Simulation summary

## the reaction RuO2* → RuO* + O* on Ru/Si-terminated CsCl-type RuSi(110)
RPBE//rev-vdW-DF2 results
remark: this method puts whole depositions too far uphill; the surface itself rearranges
energy of reaction with all species adsorbed separately: 0.39 eV

## Ti(N(CH3)2)Cp adsorbed on Al-terminated γ-TiAl(110)
rev-vdW-DF2 results
net atoms-in-molecules (AIM) charge of the adsorbate: -0.18 e
ΔΦ_ads at an area of 1.37 nm² per adsorbate: -0.57 eV
upper end of the adsorbate's harmonic vibrational spectrum: 3154 cm-1

## alpha-quartz SiO2, Hf interstitial migration, path: the lowest for long-range travel along one line, charge +4
GGA-PBEsol results
remark: depends on the cell's size; a rival form or path lies close; not checked against measurements
volume of migration, defined as +∂Em/∂p: 8.6 Å3
slope of migration energy vs. tensile biaxial strain in the (001) plane: -123 meV/%
lowest (signed) strain coefficient of the migration energy among orientations, under uniaxial tension along [100]: -69 meV/%
maximum strain derivative of the migration barrier over orientations, uniaxial stress along [100] (tensile strain positive): -39 meV/%

## pseudomorphic Ru on clean TiC(100)
r2SCAN+rVV10 results
biaxial misfit strain relative to bcc (100) at equal atomic volume (tensile positive): 2.1 %

## amorphous Si3N4 film surface with NH2 and NH site densities of 4.3 and 4.3 nm⁻², respectively, reaction N-H* + Hf(NMe2)4 → N-Hf(NMe2)3* + HNMe2 (Hf(NMe2)4 = tetrakis(dimethylamido)hafnium) at a full inhibitor layer of butyltrihydroxysilane (bound by Si(nBu)(OH)3 + NH2* → SiC4H11O3* + NH3; 3.4 per nm²), less one molecule per cell,, surface cell area 1.16 nm², p = 10 Pa
transition-state theory on HSE06-D3(BJ)//r2SCAN+rVV10 results
remark: not checked against measurements; an unconfirmed saddle; its edge-sharing tetrahedra may be unusually reactive; one patch of a glass that a learned potential made; the reference layer relaxed to a lower form; the slab has a lower form; with estimated vibrations
base-10 logarithm of the unimolecular rate constant from the adsorbed state in s⁻¹ at 250 °C: -5.9

## amorphous InGaZnO4 (cooled at 3 K/ps), O atom (bonded to 2 Ga and 1 Zn at 1.83 to 1.97 Å), defect-free, quenched sample 8
r2SCAN with semicore states results
remark: such values missed their lab check; a learned potential made the glass
electric quadrupole coupling constant C_Q of the O-17 nucleus: 4.48 MHz

## H-terminated Si(111) (one H per surface Si) after addition of 2.6 HCl per nm², recoil ejection of SiCl3 from the surface, COM kick to SiCl3 along the outward normal, E_recoil = 4.052 eV, 1 Si-Si bond to slab, group's Si at depth 0.82 Å from topmost atom, A_cell = 1.15 nm², T = 0 K, one run
r2SCAN molecular dynamics results
surface-normal KE of SiCl3 at 22.79 fs: 3.36 eV
surface-normal KE of SiCl3 at 46.99 fs: 2.37 eV
surface-normal KE of SiCl3 at 77.79 fs: 1.33 eV
surface-normal KE of SiCl3 at 123.99 fs: 0.44 eV

## the gas-phase dissociative electron attachment e⁻ + SnH2 → SnH + H⁻
CCSD(T)//ωB97X-D3(BJ) results
remark: not checked against measurements
thermochemical threshold Eth(0 K): 1.86 eV

## the reaction AlFI2* → AlFI* + I* on Al/Ni-terminated NiAl(110)
RPBE//rev-vdW-DF2 results
ETS relative to the gas-phase reactant: -0.97 eV

## clean Ru(0001) surface, surface Ru atom (bonded to 9 Ru, and to Al of the adsorbate; level with the adsorbate-free surface's top heavy atom) beside the adsorbed product of the step AlMe3 → AlMe2* + Me*, adsorption density 0.99 nm⁻²
RPBE ΔSCF on r2SCAN+rVV10 geometries results
remark: its lab check passed, but had no case like this; the product may have lower forms
Ru 3d5/2 core-level binding energy (CLBE, Fermi-level reference, aligned to one measured peak): 279.55 eV
Ru 3d5/2 BE shift from the substrate signal: -0.45 eV

## gas-phase reaction SeMe(nPr) → SeMe + nPr
PBE0-D3(BJ) results
bond dissociation enthalpy, ΔH_298: 251.8 kJ/mol
ΔrS(298 K, 1 bar): 174 J/(mol K)

## gas-phase dissociative ionization e⁻ + SrCp → Sr + Cp⁺ + 2 e⁻
PBE0-D3(BJ)//ωB97X-D3(BJ) results
remark: not checked against measurements
thermochemical threshold Eth(0 K): 11.30 eV

## reaction of the HF2⁻ anion with SiF3–SnH3 (model compound for SiGeSn) that cleaves the Si–Sn linkage in water, associative attack at 1 molar etchant, with 3 more water molecules included explicitly
LC-ωPBE-D3(BJ)/SMD//B3LYP-D4 results
remark: this method missed its lab check; no saddle was found, so a constrained structure stands in for it
activation free energy from the separated reactants to the first transition state (Si–F bond formation) at 25 °C: 26.7 kJ/mol

## polar orthorhombic (Pca21) HfO2 with Ce on 12.5% of the cation sites, (111) film at -2% biaxial strain, one quasi-random Hf28Ce4O64 cell
r2SCAN+rVV10 results
crystallographic density: 10.219 g/cc
effective infrared-active mode frequency: 303 cm-1

## clean amorphous Al2O3 surface, reaction Al(acnac)* + Hacnac(g) → Al(acnac)2* + H* (on O) (acnac = 4-iminopent-2-en-2-olate) at a top Al atom (originally bonded to 3 O), 1.11 nm² supercell
HSE06-D3(BJ)//r2SCAN+rVV10 results
remark: not checked against measurements; a state may be metastable; crowded by its periodic images; one patch of a glass that a learned potential made
reaction energy for uptake of the ligand: -2.01 eV

## ordered Hf0.5Zr0.5O2 (Pc), H_i center, polar orthorhombic phase, Hf and Zr in alternate (001) planes, charge +1, C1 symmetry, local vibrational mode: the 2nd highest of 3, a bend or wag of H across its bond to O
r²SCAN results
change in harmonic vibrational frequency on ¹⁸O labelling of one ¹⁶O lying 0.97 Å from the H of the defect: -2.5 cm-1

## interstitially incorporated Ru in amorphous ZrO2, total charge -1, EF halfway between the band edges, sample mean over cells with the metal at each cell's lowest-energy site
DD-PBE0 on r2SCAN geometries results
remark: not checked against measurements; a learned potential made the glass
solution energy relative to a free Ru atom: -0.84 eV

## Mo adatom on pseudomorphic 2 ML W/Ta(110)
RPBE results
remark: not checked against measurements; the added element's arrangement is assumed
lowest-barrier direction's hop activation energy: 0.809 eV

## layer of adsorbed SiH on silicon-terminated TaSi2 (10-12), supercell area of 1.53 nm²
rev-vdW-DF2 results
remark: not checked against measurements; the surface itself rearranges; at best metastable in rev-vdW-DF2
E_f per adsorbate at 13.8 nm⁻² (average, referenced to SiH4(g) and H2(g)): -0.18 eV
E_f per adsorbate at 14.4 nm⁻² (average, referenced to SiH4(g) and H2(g)): -0.11 eV

## α-quartz GeO2 (P3121), B_i center
r2SCAN with HSE06 band edges results
remark: a lower state may be missing; not converged with the cell's size; the host's gap may be too narrow; the carriers probably lie mostly on the host's atoms; the guest may have taken a host atom's site
E(+/-) - E_VBM: 4.95 eV
E_CBM - E(+/-): 0.54 eV

## acid hydrolysis of the Si–O bond in the SiO2 cluster model Si(OSiH3)3-OSiH3 by aqueous H3O⁺, associative attack at 1 molar etchant, with 3 more water molecules included explicitly
r2SCAN-D4/SMD//B3LYP-D4 results
remark: this method missed its lab check; the change with temperature is unreliable; the vibrations don't confirm a saddle; probably too high, as the hydronium must stay beside the bond
log₁₀(k_TST/s⁻¹) per bond (80 °C, [etchant] = 1 M): -3.6
log₁₀(k_TST/s⁻¹) per bond (160 °C, [etchant] = 1 M): -2.7

## In-Zn-O in the amorphous phase (In:Zn at. ratio 1:5), Zn atom (bonded to 4 O; 2.70 Å from the defect) at interstitial H (charge +1; as a hydroxyl; nearest metals Zn at 2.5 Å, Zn at 2.5 Å, Zn at 2.5 Å, Zn at 2.6 Å and Zn at 2.7 Å)
LAK on r2SCAN geometries results
remark: such values missed their lab check; a learned potential made the glass
⁶⁷Zn NMR quadrupolar coupling parameter C_Q: 18.4 MHz

## amorphous In-Ga-Zn oxide (In:Ga:Zn = 1:3:6), O atom (bonded to 1 In and 3 Zn; 3.74 Å from the defect) at an O vacancy (charge 0; the missing O was bonded to 1 In, 2 Ga and 1 Zn; nearest metals Ga at 1.7 Å, Ga at 1.7 Å, Zn at 1.8 Å, In at 2.7 Å and Ga at 3.2 Å)
LAK on r2SCAN geometries results
remark: such values missed their lab check; a learned potential made the glass
electric quadrupole coupling constant C_Q of the O-17 nucleus: 1.57 MHz

## gaseous MoCl3Br⁻, quartet, anion of: bromotrichloromolybdenum
PBE0-D3(BJ)//ωB97X-D3(BJ) results
remark: the doublet is spin-contaminated, so the true gap may differ much
electronic energy of the S = 1/2 state relative to the S = 3/2 state: 0.48 eV

## Sc–ligand bond breaking in Sc(CH3CH(CH2)CH3)Br2* to produce ScBr2* + CH3CH(CH2)CH3* on the Al/Sc-terminated Al3Sc(111) slab
harmonic transition-state theory on r2SCAN+rVV10//rev-vdW-DF2 results
remark: the same calculation in rev-vdW-DF2 missed its lab check on barriers
log10(kf/s⁻¹) at 200 °C: 8.2
log10(kf/s⁻¹) at 300 °C: 8.9
log10(kf/s⁻¹) at 400 °C: 9.4
log10(k_rev/s⁻¹) at 300 °C, per site at unit coverages: 10.6

## amorphous HfO2 on amorphous InGaZnO4, Ga atom (bonded to 3 O at 1.91 to 2.00 Å and 1 In at 2.96 Å; 1.6 Å from the defect's centre; 6.6 Å into the amorphous InGaZnO4 from the interface) at an O vacancy (charge 0; 6.5 Å into the amorphous InGaZnO4 from the interface) in a stack
HSE06 ΔSCF results
remark: atoms' shifts narrowly missed their lab check; one small model of the interface
Ga 2p BE shift vs. the same atom without the defect: -0.51 eV

## SiH3SiH adsorbed on Si-terminated MnP-type RhSi(011) (axes b < a < c)
rev-vdW-DF2 results
remark: this method missed its lab check; some starts fell apart, so it may be short-lived
ΔE_form (ref. SiH4(g) and H2(g)): -1.37 eV

## single copper adatom on Mo(110) whose surface layer is a quarter Al
transition-state theory on r2SCAN+rVV10 results
remark: not checked against measurements; the added element's arrangement is assumed
hop frequency per pathway in the easiest direction at 25 °C: 210000 s⁻¹
hop frequency per pathway in the easiest direction at 100 °C: 4.7e+06 s⁻¹
hop frequency per pathway in the easiest direction at 250 °C: 1.6e+08 s⁻¹
hop frequency per pathway in the easiest direction at 400 °C: 1.2e+09 s⁻¹

## hydroxylated monoclinic ZrO2(-111), with 4.5 bridging OH per nm², tricarbonyl(2,3-dimethylbutadiene)ruthenium adsorbed, 1.33 nm² cell
r2SCAN+rVV10 results
remark: not checked against measurements
non-dissociative adsorption energy (negative if bound): -0.94 eV

## NO⁻ + Co(CO)2 fragmentation channel in DEA to gaseous Co(CO)2(NO)
B2GP-PLYP-D3(BJ)//ωB97X-D3(BJ) results
remark: not checked against measurements; the double hybrid and the other functionals disagree; spin-contaminated
thermochemical threshold Eth(0 K): 0.46 eV

## aminated m-HfO2(001) with 3.8 bridging NH2 and 3.8 bridging OH per nm², etch step *Hf + *NH2 + HI(g) → *Hf-I + NH3(g) (HI turning NH2 into NH3), 1.06 nm² supercell
r2SCAN+rVV10 results
remark: not checked against measurements; a better way to the gas may need less; no saddle was found; the surface is metastable, as it has a lower form
overall activation barrier including product desorption (maximum energy increase from any state to a subsequent one): 1.23 eV

## CsCl-type NiAl(110) / Si-terminated fluorite NiSi2(111) junction, stacking from bottom to top, 12:11 coincidence cell, strain ≤ 1.8%, close-packed rows rotated by 6° from one crystal to the next
LAK + Landauer transport results
remark: the same calculation in r2SCAN missed its lab check on sharp joins of pure metals; an idealized interface
AR: 4.17 fΩ m²
average electron backscattering probability at the interface for incidence from the lower NiAl: 82.5 %
average reflection probability of electrons arriving from the overlying NiSi2: 66.8 %
Landauer conductance per unit area: 0.1791 ×10¹⁵ S/m²